Simulation summary

Within HSE12s, a neutral Cu-on-Al antisite in CuZn2Al (I4/mmm) (36-atom cell) is found to have an electronic density of states near the Fermi level (within about 0.4 eV) of 0.268 states/eV per atom.